* MoWNb2Se8 [P1], neutral Se vacancy (V_Se) (site 5 of 8), supercell size: 24 atoms, reference: pure elements: r2SCAN-L (remark: doubtful: it includes the strain energy of another functional's geometry) defect formation energy 2.5 eV
* TiIrGe [Pnma], neutral H interstitial, 24-atom cell, from the pure elements: DFT-r2SCAN defect formation energy 0.3 eV
* Sn2Pt2S7Te [Cm], neutral S vacancy (site 3 of 5), 24-atom cell, from the pure elements: DFT (LDA) (remark: doubtful: it includes the strain energy of another functional's geometry) defect formation energy 1.8 eV
* PdScLa2O6 [C2/m], neutral H at an interstitial site (H_i), supercell size: 30 atoms, reference: pure elements: SevenNet-0 (machine-learned potential) defect formation energy -0.5 eV
* Pb2CdSnSe4 [P2/m], neutral Sn-on-Cd antisite, 32-atom cell, from the pure elements: MS1 (remark: doubtful: it includes the strain energy of another functional's geometry) defect formation energy 0.1 eV
* ordered GaP0.625As0.375 [R3m], neutral P vacancy (V_P) (site 4 of 5), supercell size: 48 atoms, reference: pure elements: r2SCAN+D3(BJ) defect formation energy 4.0 eV
* 312 MAX phase Zr3C2Sn, neutral Zr vacancy (V_Zr) (3-fold site), supercell size: 36 atoms, reference: pure elements: PET-MAD-S 1.6 (machine-learned potential) defect formation energy 4.8 eV
* HfRh2Al5 [I4/mmm], neutral Rh vacancy, 40-atom cell, from the pure elements: MACE-MPA-0 (machine-learned potential) defect formation energy 2.1 eV